Sn$_{2}$BiSbSe$_{5}$ in Cm by PET-MAD-S 1.6 (machine-learned potential) => wavenumber of the lowest-lying optical phonon at the Brillouin zone centre (negative if imaginary) -72.53 1/cm
ScNb$_{2}$Mg in P4/mmm by BEEF-vdW => wavenumber of the lowest-lying optical phonon at the Brillouin zone centre (negative if imaginary) 145.8 1/cm
CsRbCd$_{2}$As$_{2}$ in P4mm by PBEsol => wavenumber of the lowest-lying optical phonon at the Brillouin zone centre (negative if imaginary) 53.24 1/cm, mean κ$_{lat}$ (T = 300 K) 1.673 W/(m K), lattice contribution to the thermal conductivity normal to the c axis at room temperature 2.216 W/(m K), mean κ$_{lat}$ of the monoisotopic crystal at room temperature 1.677 W/(m K)
LiYSe$_{2}$ in P$\bar{3}$m1 by PBEsol => wavenumber of the lowest-lying optical phonon at the Brillouin zone centre (negative if imaginary) 124.0 1/cm, average high-frequency dielectric constant 7.428, directionally averaged long-wavelength refractive index 2.725, birefringence (n$_{e}$ − n$_{o}$) -0.275
Ta$_{2}$CrFe in Fm$\bar{3}$m, +1% isotropic strain within the (001) plane by PBEsol => wavenumber of the lowest-lying optical phonon at the Brillouin zone centre (negative if imaginary) 164.0 1/cm
LiAgGa2Te4 in I-4, +3.6% uniaxial strain along [110] by PET-OMat-S (machine-learned potential) => wavenumber of the lowest-lying optical phonon at the Brillouin zone centre (negative if imaginary) 35.36 1/cm
MoS3 in Imma by r²SCAN => wavenumber of the lowest-lying optical phonon at the Brillouin zone centre (negative if imaginary) -175.4 1/cm
LaScGa2 in Fm-3m by PBEsol => wavenumber of the lowest-lying optical phonon at the Brillouin zone centre (negative if imaginary) 146.3 1/cm, e-ph coupling constant 0.293, electronic mean free path ℓ at room temperature 8.117 nm
CdO in R3m by PET-OMAD-S (machine-learned potential) => wavenumber of the lowest-lying optical phonon at the Brillouin zone centre (negative if imaginary) 39.99 1/cm, mean κ$_{lat}$ (T = 300 K) 8.818 W/(m K), lattice contribution to the thermal conductivity normal to the c axis at room temperature 9.142 W/(m K), lattice thermal conductivity κ$_{L}$ along c at room temperature 8.172 W/(m K), mean κ$_{lat}$ of the monoisotopic crystal at room temperature 9.085 W/(m K)
MgHfZnGa in Pmmm, +2.25% isotropic strain within the (010) plane by PBEsol => wavenumber of the lowest-lying optical phonon at the Brillouin zone centre (negative if imaginary) 113.0 1/cm
Mg$_{3}$NbIr$_{4}$ in P4/mmm by PBEsol => wavenumber of the lowest-lying optical phonon at the Brillouin zone centre (negative if imaginary) 100.8 1/cm, phonon-limited in-plane resistivity ρ$_{ab}$ at room temperature 6.315 μΩ·cm, c-axis electron-phonon resistivity at room temperature 3.759 μΩ·cm, e-ph coupling constant 0.132, electronic mean free path ℓ at room temperature 32.19 nm
Ni$_{2}$CuPb in I4/mmm by vdW-DF3-opt2 => wavenumber of the lowest-lying optical phonon at the Brillouin zone centre (negative if imaginary) 113.4 1/cm